InAu$_2$SbBi$_2$, (11-20) film, ~9 Å thick, indexed on the ordered crystal's axes, outermost In replaced by Al by r2SCAN meta-GGA => electronic density of states near the Fermi level (within about 0.2 eV) 0.382 states/eV per atom
Sc2O, (101) film, about 12 Å thick, with Lu for the outermost Sc by r2SCAN meta-GGA => electronic density of states near the Fermi level (within about 0.2 eV) 0.823 states/eV per atom